Simulation summary

compound	space group	method	net magnetization [μ_B/atom]
Mg5Pd6Bi	P4/mmm	DFT (r2SCAN)	0.00